{"formula": "V_O–Al complex (2 Al in place of 2 Hf adjacent to the vacancy) near the HfO2/In2O3 interface (both amorphous)", "case": "2.0 Å into the amorphous HfO2 from interface 1", "xc": "HSE06", "remark": "one site in one model; a metastable level; the defect moves or rebonds away from this site; includes a wider rearrangement of the stack; involves a charge at which the stack's own anions bond to each other; this method missed its lab check", "thermodynamic transition level ε(+2/+1) relative to the valence band maximum of amorphous In2O3 [eV]": 1.79}